With r2SCAN+rVV10, we obtain for initially bare α-Al2O3(0001), after replacing 7.3 O per nm² by S (in-plane supercell area: 1.37 nm2) (remark: a rebuilt layer, which a real surface needn't reach) a change in vacuum level on surface modification, aligned to the potential in the slab interior of 1.65 eV.
With RPBE//r2SCAN+rVV10, we obtain for initially bare 4H-SiC(11-20) after adsorption of 3.7 HCl per nm² (in-plane supercell area: 1.07 nm2) (remark: r2SCAN+rVV10 missed its lab check on level shifts) a change in vacuum level on surface modification, aligned to the potential in the slab interior of 0.29 eV.